Computed values

a-InGaZnO$_{4}$ (cooling rate 270 K/ps), O atom (bonded to 2 In and 2 Zn; 3.24 Å from the defect) at interstitial H (charge +1; as a hydroxyl; nearest metals Zn at 2.3 Å, In at 2.5 Å, Zn at 2.8 Å, In at 2.9 Å and Zn at 3.1 Å) by LAK on r²SCAN geometries (remark: such values missed their lab check; a learned potential made the glass; the sign means little, as η is near 1) => quadrupole coupling C_Q of ¹⁷O -1.56 MHz